With BEEF-vdW, we obtain for ordered PtSe$_{1.2}$Te$_{0.8}$ (space group P3m1) (at 2 GPa) an electronic DOS in a window of about ±0.4 eV centered on the Fermi energy of 0.354 states/eV per atom.
Calculations on TiNiIrSn (space group I-4m2) with DFT-PBEsol yield a ΔE$_f$ of -0.5 eV atom⁻¹.
Calculations on Mg$_2$Pt (space group I4/mcm) (on the lattice of Mg2Ni) with N12-SX yield a calculated E$_g$ of 0.0 eV.
Calculations on Cs$_4$Sn$_3$PbSb$_4$ (space group P3m1) (-0.8% biaxial strain in the (10-10) plane) with DFT-PBEsol (remark: without LO-TO splitting) yield an ω$_{max}$(Γ) of 158 cm⁻¹.
Calculations on MoAgNi2 (space group I-4m2) with DFT-PBEsol yield an electronic DOS in a window of about ±0.2 eV centered on the Fermi energy of 1.012 states/eV per atom, an average v$_F$ of 2.319 10⁵ m/s, a G$_{VRH}$ of 62.81 GPa, a Hill-averaged Young's modulus of 172.0 GPa, a single-crystal elastic constant C11 of 266.2 GPa and a single-crystal elastic constant C12 of 224.7 GPa.
With DFT (r2SCAN), we obtain for RbMgSbCl$_6$ (space group P312) (remark: without LO-TO splitting) an ω$_{max}$(Γ) of 292 cm⁻¹.
Calculations on Zr$_3$Ti$_3$CuSe$_2$ (space group P$\bar{6}$2m) with hybrid DFT (HSE06) yield a calculated E$_g$ of 0.0 eV.
Calculations on RuSi (space group P2$_1$/c) with DFT (r2SCAN) yield an average distance from the Ru site to its 13 nearest neighbors of 2.694 Å.
Calculations on Ca$_2$CdSe$_2$F$_2$ (space group P$\bar{4}$m2) with DFT-PBEsol yield a ΔE$_f$ of -2.4 eV atom⁻¹.
With GFN1-xTB (tight binding), we obtain for ordered AlP$_{0.5}$As$_{0.5}$ (space group P$\bar{4}$m2) (+1.2% uniaxial strain along [001]) a cell volume per atom of 22 A^3/atom.
Calculations on chalcopyrite BeGeN$_2$ with PET-OMAD-S (machine-learned potential) yield a single-crystal elastic constant C44 of 185.4 GPa, a Hill-averaged Poisson ratio of 0.210, an isotropic aggregate V$_P$ of 8.799 km s⁻¹, a v$_t$ (polycrystal) of 5.330 km s⁻¹ and a Θ$_D$ (elastic) of 837.4 K.
Calculations on KLiGeCl6 (space group F-43m) with DFT-PBEsol yield a cell volume per atom of 24 A^3/atom.
Calculations on FeSi2 (space group P4/mmm) with HSEsol yield an electronic DOS in a window of about ±0.2 eV centered on the Fermi energy of 0.310 states/eV per atom and an average v$_F$ of 3.141 10⁵ m/s.
Calculations on K2InBiI6 (space group R-3) with PET-MAD-S 1.6+D3(BJ) (machine-learned potential) (remark: without LO-TO splitting) yield an ω$_{max}$(Γ) of 116 cm⁻¹.
Calculations on Si (space group C2/m) (at 1 GPa) with DFT (LDA) yield a calculated direct gap E$_g$,dir of 0.432 eV. Experiment gives Si (phase not stated) at ambient pressure a smallest direct gap of 3.4 eV (4.2 K, at the Γ point).
With PET-OMat-S (machine-learned potential), we obtain for Pd2Ni2GeSi (space group P4mm) a K$_0$ of 170 GPa.
With r2SCAN+rVV10, we obtain for Hf$_3$PtS$_3$Se$_5$ (space group P3m1) (-2% biaxial strain in the (0001) plane) an E$_{strained}$ − E$_{unstrained}$ of 10.24 meV atom⁻¹ and a direction-averaged in-plane stress σ$_{ip}$ (positive for tension) of -3.630 GPa.
With r2SCAN+rVV10, we obtain for Cd2Ge2AsP3 (space group C2) (+2% uniaxial strain along [100]) an E$_{strained}$ − E$_{unstrained}$ of 2.211 meV atom⁻¹ and a σ (uniaxial, tension positive) of 1.571 GPa.
Calculations on Cu$_2$Pt$_3$ (space group P$\bar{3}$m1) with EAM (force field) yield a single-crystal elastic constant C44 of 43.83 GPa, a Hill-averaged Poisson ratio of 0.426, an isotropic aggregate V$_P$ of 3.803 km s⁻¹, a v$_t$ (polycrystal) of 1.362 km s⁻¹ and a Θ$_D$ (elastic) of 191.7 K.
Calculations on HfSnGe$_2$O$_8$ (space group Cmmm) with DFT (r2SCAN) yield an average electron effective mass of 0.30 m_0.
Calculations on BaMgBiH (space group P4/nmm) with DFT-PBEsol yield an average electron effective mass of 0.31 m_0.
With HISS, we obtain for NaLiHgSiSe4 (space group I-4) a hole effective mass (harmonic mean over directions) of 1.107 m_0, a G$_{VRH}$ of 12.02 GPa, a Hill-averaged Young's modulus of 32.58 GPa, a maximum phonon frequency at Γ (simulation cell) of 454.1 cm⁻¹, an energy of mixing ΔE$_{mix}$ (reference states: Li$_2$HgSiSe$_4$ and Na$_2$HgSiSe$_4$, both in space group I$\bar{4}$2m) of 12.47 meV atom⁻¹ and a Hill-averaged Poisson ratio of 0.355.
Calculations on Be2GeSiP4 (space group I-4) with PET-OMat-S (machine-learned potential) yield a cell volume per atom of 17 A^3/atom.
With SCAN+rVV10, we obtain for LT-TiPtGe (-1.5% biaxial strain in the (110) plane) an E$_{strained}$ − E$_{unstrained}$ of 6.891 meV atom⁻¹ and a direction-averaged in-plane stress σ$_{ip}$ (positive for tension) of -4.842 GPa.
Calculations on Ir2PtNiAl2 (space group P4mm) with BEEF-vdW (remark: without LO-TO splitting) yield an ω$_{max}$(Γ) of 375 cm⁻¹.
With r2SCAN+rVV10, we obtain for TaZr2Mn (space group Immm) a calculated E$_g$ of 0.0 eV.
With DFT (LDA), we obtain for ordered LaIn$_{0.5}$Al$_{0.5}$ (space group Fm$\bar{3}$m) a ΔE$_f$ of -0.4 eV atom⁻¹.
With mTASK, we obtain for LiTlMoF$_6$ (space group P312) an electronic DOS in a window of about ±0.2 eV centered on the Fermi energy of 0.609 states/eV per atom, a spin polarization near E$_F$ of 100 % and a max. atomic spin moment m$_s$ of 1.888 μ_B.
With MACE-MPA-0 (machine-learned potential), we obtain for NiAs-type IrSn a lowest zone-center optical phonon frequency (negative if imaginary) of 94.75 cm⁻¹.
Calculations on V2MoCu (space group P4/nmm) with DFT (LDA) yield a calculated E$_g$ of 0.0 eV.
With DFT (r2SCAN), we obtain for VNi$_2$Ag (space group P4/mmm) a calculated density of 8.991 g/cc, a mean nearest-neighbour distance of 2.531 Å, a lattice parameter a of 2.658 Å, a unit-cell parameter c of 7.218 Å and an average distance from the Ni site to its 12 nearest neighbors of 2.625 Å.
With DFT-PBEsol, we obtain for Ti$_2$Fe (space group Cmcm) (remark: without LO-TO splitting) an ω$_{max}$(Γ) of 319 cm⁻¹.